Simulation summary

| Formula | Space group | Case | Functional | E_vac − E_CBM [eV] |
|---|---|---|---|---|
| (100) Cs3AuGe4 surface | Pmmn | 10.7 Å thick film | r²SCAN | 2.1 |